Within DFT (PBEsol), Ga2TeS (space group P4/mmm) (4 GPa) is found to have a lattice parameter along the a axis of 3.850 Å, a c lattice constant of 5.432 Å, a density of 6.169 g/cm3, an average nearest-neighbor distance of 2.716 Å, a shortest Ga–neighbor distance in the first coordination shell of 2.716 Å and a d_max from Ga to its first coordination shell of 2.722 Å.